Calculations on a F–Sr defect pair (F_{O}–Sr_{Hf}) in orthorhombic hafnium(IV) oxide (HfO2) (space group Pca21) with PBE0 (remark: the host may rearrange around F_O–Sr_Hf(+2); the host may rearrange around Sr_Hf(+1)) yield a binding energy (positive if they attract) (F_O(+1) + Sr_Hf(+1) → F_O–Sr_Hf(+2)) of 0.36 eV.